Simulation summary

| formula | system | functional | remark | net s spin on the atom (in its PAW sphere) [electrons] | net p spin on the atom (in its PAW sphere) [electrons] | net d spin on the atom (in its PAW sphere) [electrons] |
|---|---|---|---|---|---|---|
| InGaZnO₄ quenched into the amorphous state at 3 K ps⁻¹ | In atom (neighbours O at 2.08, 2.11, 2.17, 2.18, 2.33 and 2.51 Å; nearest metal Ga at 3.18 Å; 3.87 Å from the defect) at interstitial H (charge 0; as H on metal; nearest metals Zn at 1.7 Å, Zn at 1.8 Å, Ga at 2.9 Å, Zn at 3.4 Å and Zn at 3.5 Å) | LAK on r2SCAN geometries | a learned potential made the glass; this form is never the stable one in HSE06 | -0.004 | -0.003 | 0.001 |